Crystal	Symmetry	Case	Theory	Result
rhombohedral lanthanum thallium sulfide (LaTlS₂)	R3m, No. 160	-	DFT-r2SCAN	volume 29.6 Å³ per atom
ZrTiO2	P321	-	AM05	density of states within about 0.4 eV of the Fermi level 0.221 states/eV per atom; energy of mixing from TiO and ZrO in the P-62m structure 37.60 meV/atom
TiTaAgAl5	P4/mmm	-	DFT-r2SCAN	density of states within about 0.2 eV of the Fermi level 0.659 states/eV per atom
rhombohedral magnesium indium aluminum oxide (Mg₂InAl₃O₈)	R3̄m, No. 166	-	PET-OMat-S (machine-learned potential)	elastic constant C44 47.94 GPa; Poisson's ratio (Hill average) 0.319; longitudinal speed of sound in a polycrystal 7.763 km/s; transverse speed of sound in a polycrystal 4.006 km/s; elastic Debye temperature 607.5 K
orthorhombic tin silicide (SnSi₂)	Imma, No. 74	at 0.5 GPa	GFN1-xTB (tight binding)	volume 24.5 Å³ per atom
Ag4TiTe4	I-42m	-1.5% biaxial strain in the (110) plane	DFT-r2SCAN	energy relative to the unstrained cell 2.844 meV/atom; mean in-plane stress, positive in tension -1.050 GPa
trigonal intermetallic RhAuSn₂	P3̄m1, No. 164	-	DFT (LDA)	energy of formation -0.39 eV per atom
orthorhombic ordered In₀.₂Al₀.₈P	Imm2, No. 44	-	PET-OMat-S (machine-learned potential)	energy of formation -0.54 eV per atom
cubic Na₂TiTeO₆	Fm3̄m, No. 225	-	DFT-PBEsol	median energy of the optical transitions 5.639 eV; Poisson's ratio (Hill average) 0.238; longitudinal speed of sound in a polycrystal 8.316 km/s; transverse speed of sound in a polycrystal 4.873 km/s; elastic Debye temperature 714.8 K
BaCoIn3	Pm-3m	-	DFT-PBEsol	volume 24.8 Å³ per atom
3R-AgInO₂	-	-0.8% biaxial strain in the (11-20) plane	DFT-r2SCAN	energy relative to the unstrained cell 1.732 meV/atom; mean in-plane stress, positive in tension -2.148 GPa
tetragonal SmSb₂O₄Br	P4/mmm, No. 123	-	DFT-PBEsol	density 6.886 g/cm³; mean distance to the nearest neighbour 2.341 Å; lattice constant a 3.802 Å; lattice constant c 8.974 Å; mean distance from the Sb site to its 4 nearest neighbours 2.164 Å